ZnMgSi2As4 (I-4, tetragonal), (100) slab by r²SCAN+rVV10 => surface formation energy 1.0 J/m2
HgNd2O4 (C2/m, monoclinic) by r2SCAN meta-GGA => B0 109 GPa
InGeTe3 (P-31m, trigonal) by r2SCAN meta-GGA => cell volume per atom 34 Å3/atom
CaTiSe2 (R-3m) by r2SCAN meta-GGA => net magnetization 0.0 Bohr magnetons per atom
Pd4RbS2 (P42/mnm, tetragonal), (101) slab by r2SCAN meta-GGA => surface formation energy 0.6 J/m2
YHfN2 (R-3m), interstitial O by r2SCAN meta-GGA => single-atom oxygen binding energy in the host 1.81 eV, change in cell volume induced by one extra oxygen atom 12.4 Å3, net cell magnetic moment change ΔM for one added O atom 0.00 μB
CoCu16Y7O32 (C2, monoclinic) by r²SCANh (remark: the magnetic order is undecided) => largest local moment 3.00 μB, volume magnetization μ0M 0.08 T, FM stabilisation energy against the most favourable competing order -16 meV per magnetic atom
ZnHgMg2Te4 (I-42m, tetragonal) by r2SCAN meta-GGA => B0 41 GPa
CeSb2 (Cmce), (011) surface by r²SCAN+rVV10 => E_vac − EF 3.9 eV
AuRh2La2 (P4/mbm, tetragonal), (201) slab, slab: large by r2SCAN meta-GGA => ΔE_O* (r2SCAN) -1.585 eV, ΔE_OOH* (r2SCAN) 1.57 eV, E_ads(O) − E_ads(OOH) (r²SCAN) -3.16 eV
YCu2ScTe4 (P2/m) by r²SCAN+rVV10 => enthalpy of formation -1.0 eV/atom
CuNaTe (P4/nmm, tetragonal) by r²SCANh => enthalpy of formation -0.7 eV/atom
AlCr3C2 (P63/mmc, hexagonal), (10-12) slab by r2SCAN meta-GGA => surface formation energy 1.9 J/m2
GaSm3O6 (Cmc21, orthorhombic), (110) slab by r2SCAN meta-GGA => surface formation energy 1.1 J/m2
ordered ScSb0.5P0.5 (P63/mmc, hexagonal) by r2SCAN meta-GGA => net magnetization 0.0 Bohr magnetons per atom
ScNbFe4 (F-43m), (111) surface by RPBE => RPBE ΔE_ads(*H) -0.687 eV
CuPSe (Pnma, orthorhombic) by r²SCAN+rVV10 => B0 81 GPa
MoCoSr2O6 (C2/m, monoclinic) by r²SCAN+U => net magnetization 0.0 Bohr magnetons per atom
Fe2Co3Ga (P-3m1) by r2SCAN meta-GGA => enthalpy of formation -0.2 eV/atom
RuTiGe (Ima2, orthorhombic) by r2SCAN meta-GGA => cell volume per atom 15 Å3/atom
thallium gallium diselenide (I4/mcm, tetragonal) by HSE06 hybrid DFT => computed band-gap energy 1.0 eV [experiment: TlGaSe2 (C2/c): band gap = 1.93 eV (indirect)]
InCd2AgSe4 (I-42m, tetragonal) by r²SCAN+rVV10 => density ρ 5.65 g/cm^3, E_compound − E_competing phases 1 meV atom⁻¹, E_coh 3.01 eV/atom
Al3Fe4Mn (P4/mmm, tetragonal) by r2SCAN meta-GGA => modulus of rigidity (G) 65 GPa, elastic modulus 166 GPa
Bi2Sr5O2 (P4/mmm, tetragonal), (100) slab by r2SCAN meta-GGA (remark: may be polar) => surface formation energy 0.8 J/m2